DD-PBE0 on HSE06 geometries gives Zn on Al's site in wurtzite AlN (P63mc) (charge +1, spin 1, about Cs symmetry, nucleus: N with 3 Al at 1.91 Å and 1 Zn at 2.15 Å, with the most spin, mean of 2 alike) an isotropic part of the nitrogen-14 hyperfine tensor of 7.02 MHz, a nitrogen-14 anisotropic hyperfine parameter (A∥ − a)/2 of 13.2 MHz, a ¹⁴N nuclear quadrupole coupling constant of 5.13 MHz and a net spin within the atom's Voronoi cell of 0.566 electrons.